DFT results

When Ge1 Pt3 Si2 (C222) (at the lattice parameters of Pt3PdSi2) is calculated with OFR2, the average DOS within approximately ±0.2 eV of the Fermi level is 0.338 states/eV per atom.
When Cu2MoBr6 (R-3) (-2.4% biaxial strain in the (0001) plane) is calculated with optB86b-vdW, the average DOS within approximately ±0.2 eV of the Fermi level is 0.475 states/eV per atom, the spin polarization near the Fermi level is 99.11 % and the maximum local spin moment is 1.788 μ_B.
When Co8 Pd1 (I4/mmm) is calculated with r²SCAN+rVV10, the average DOS within approximately ±0.2 eV of the Fermi level is 0.727 states/eV per atom, the spin polarization near the Fermi level is -64.56 % and the maximum local spin moment is 1.969 μ_B.
When Nb5 Ru2 Ta1 (I4/mmm) is calculated with DFT-PBEsol, the average DOS within approximately ±0.2 eV of the Fermi level is 0.622 states/eV per atom.